monoclinic HfO2 (space group P21/c), Au on Hf's site, net spin 0 μB at charge +1 and 1 μB at charge 0, in a metastable form at charge 0; r2SCAN meta-GGA (remark: one charge is never the lowest (negative U); such energies were too low in their lab check); vertical emission energy for radiative electron capture at charge state +1: 2.35 eV; vertical photoionisation energy for electron release from charge state 0: 4.54 eV
4H-SiC, interstitial H atom neighboring substitutional P on the Si site, at the h site of Si, total magnetic moment 1 μ_B for q = +1 and 0 μ_B for q = 0, metastable configuration for q = 0; HISS (remark: one charge is never the lowest (negative U); such values missed their lab check); vertical emission energy for radiative electron capture at charge state +1: 1.40 eV; vertical photoionisation energy for electron release from charge state 0: 2.57 eV; Eem^vert (h⁺ capture, initial q = 0): 1.11 eV; vertical absorption energy for exciting a valence band electron to the defect at charge +1: 2.28 eV
α-Al2O3, interstitial Ru atom, net spin moment: 1 μB for charge -1, 0 μB for charge -2; HISS (remark: one charge is never the lowest (negative U); such values missed their lab check); vertical emission energy for radiative electron capture at charge state -1: 0.26 eV; vertical photoionisation energy for electron release from charge state -2: 3.99 eV; Eem^vert (h⁺ capture, initial q = -2): 5.45 eV; vertical absorption energy for exciting a valence band electron to the defect at charge -1: 9.18 eV
β-Si3N4 (space group P63/m), interstitial Ti, net spin 3 μB at charge +1 and 2 μB at charge 0; DD-r2SCAN (remark: one charge is never the lowest (negative U); such values missed their lab check); vertical emission energy for radiative electron capture at charge state +1: 0.50 eV; vertical photoionisation energy for electron release from charge state 0: 2.01 eV; Eem^vert (h⁺ capture, initial q = 0): 4.94 eV; vertical absorption energy for exciting a valence band electron to the defect at charge +1: 6.45 eV